{"compound": "Ta3HfMn2Sb2", "space_group": "Pm, no. 6", "method": "GGA-PBE", "mean distance from Mn to its 2 nearest neighbours [Å]": 2.578, "mean distance from Hf to its 2 nearest neighbours [Å]": 2.568}